ωB97X predicts that RbYbSe₂ (rubidium ytterbium selenide) (P6₃/mmc) (remark: 4f levels left out) has a computed band-gap energy of 7.31 eV. WC predicts that In₂Au₄SbP (I4/mmm) has a computed band-gap energy of 0.00 eV. DFT-HSE06 gives Pb₃Si₃N₈ (P-6) (keeping the Ge₃Si₃N₈ lattice) a computed band-gap energy of 1.48 eV. HSEsol gives Nb2Mo2SeTe7 (P3m1) a computed band-gap energy of 0.00 eV. HSE06+D3(BJ) gives C₅H₅NTe₃ (P-1) (pressurized to 1.5 GPa) a computed band-gap energy of 0.65 eV. DFT-HSE06 gives Cs₂La₂TeSe₃ (P3m1) ((11-20) in-plane biaxial strain of +3%, no out-of-plane cell relaxation) a computed band-gap energy of 2.37 eV. When unstrained BaS (NaCl type, Fm-3m) is measured, the band gap is 3.81 eV (single crystal, 2 K, indirect, X conduction band to Gamma valence band). OFR2 predicts that BaS (barium sulfide) (P6₃/mmc) (under +6.75% shear between [0001] and [11-20]) has a computed band-gap energy of 1.98 eV. DFT-HSE06 gives the Ce-Pt-Au compound Ce₄Pt₃Au (Pmm2) a computed band-gap energy of 0.00 eV. r2SCAN0 gives C5BCl2MnO5 (Fdd2) (at 1 GPa) a computed band-gap energy of 6.04 eV. DFT-HSE06 predicts that MgY₂HfO₆ (magnesium yttrium hafnium oxide) (R3) has a computed band-gap energy of 6.47 eV. DFT-HSE06 gives PbIn2Te4 (I422) (on the lattice of BaIn2Te4) a computed band-gap energy of 1.26 eV. DFT-HSE06 predicts that Y2PdMn3Al4 (P-4m2) has a computed band-gap energy of 0.00 eV. DFT-HSE06 gives BaRu₂SiP (I4mm) (ε_[001] = -2%, uniaxial) a computed band-gap energy of 0.00 eV. BLYP predicts that CaMgTi₂O₆ (calcium magnesium titanium oxide) (Pmn2₁) has a computed band-gap energy of 2.59 eV. Experimentally, Se0.5Te0.5 (alloy, P3121) has an optical gap of 0.75 eV (approximate, nominal composition, optical absorption). DFT-HSE06 predicts that TeSe (F-43m) has a computed band-gap energy of 0.00 eV. HSE03 gives ScSe₂ (scandium selenide) (C2/m) a computed band-gap energy of 0.76 eV. PBEsol0 gives MgGeSbAs (C2) (67% unlike-species pairs, C2 ordering) a computed band-gap energy of 1.46 eV. DFT-HSE06 gives the Fe-Rh-Zn-Sn compound FeRh₄Zn₂Sn (P4/mmm) a computed band-gap energy of 0.00 eV. r2SCAN+D3(BJ) gives the Ba-Na-Mg compound Ba₃NaMg₄ (P4/mmm) a computed band-gap energy of 0.00 eV. DFT-r2SCAN predicts that the Mg-Sn-Bi compound MgSnBi₂ (I-42d) (pressurized to 1.5 GPa) has a computed band-gap energy of 0.00 eV. DFT-PBEsol predicts that Au3Cu2 (R-3m) has a computed band-gap energy of 0.00 eV. evGW@r2SCAN predicts that C2H6Zn (P21/c) (at 4 GPa) has a computed band-gap energy of 6.67 eV. HSEsol predicts that TiVIr6 (P-6m2) (at 20 GPa) has a computed band-gap energy of 0.00 eV. DFT-PBEsol predicts that Hf₄ScGaN₂ (hafnium scandium gallium nitride) (P-6m2) (ε_[1-100] = +2%, uniaxial) has a computed band-gap energy of 0.00 eV. DFT-HSE06 gives YLuIn2Al4 (P4/mmm) a computed band-gap energy of 0.00 eV. mTASK predicts that PbSnSb2O8 (C2/m) has a computed band-gap energy of 2.45 eV. DD-PBE0 gives K₂Ge₂Br₄ICl (Pm) a computed band-gap energy of 4.16 eV. DFT-HSE06 gives BaGd₂Se₃ (barium gadolinium selenide) (C2/m) a computed band-gap energy of 0.00 eV. PBEsol+DMFT gives VPt3Se6Te2 (P3m1) (-2% uniaxial strain along [11-20]) a computed band-gap energy of 0.00 eV. DFT-HSE06 gives CaLaIrZn (Amm2) a computed band-gap energy of 0.00 eV. DFT-HSE06 predicts that Nb₁₀Ge₇ (niobium germanide) (P-31m) has a computed band-gap energy of 0.00 eV. r2SCAN0 predicts that ZrTiSnS₆ (zirconium titanium tin sulfide) (P3m1) has a computed band-gap energy of 2.19 eV.